Calculated properties

Within r²SCAN, C_i in β-SiC (ground-state configuration in each charge state) (remark: not checked against measurements) is found to have a min eig(Pij), elastic dipole tensor, q = +2, EF − E_VBM = 0 (positive for expansion) of 13.9 eV, a middle of the three eigenvalues of the elastic dipole P, charge state q = +2, Fermi level pinned at the VBM, P > 0 for expansion of 13.9 eV and a maximum eigenvalue of the elastic dipole tensor Pij for q = +2 and EF = E_VBM (positive = expansive) of 20.8 eV. F_O in HfO2 in #29 (ground-state configuration in each charge state) was studied in HSE06 (remark: not checked against measurements), where its min eig(Pij), elastic dipole tensor, q = -1, EF − E_VBM = 0 (positive for expansion) equals -1.4 eV, its middle of the three eigenvalues of the elastic dipole P, charge state q = -1, Fermi level pinned at the VBM, P > 0 for expansion equals 4.6 eV and its maximum eigenvalue of the elastic dipole tensor Pij for q = -1 and EF = E_VBM (positive = expansive) equals 15.7 eV.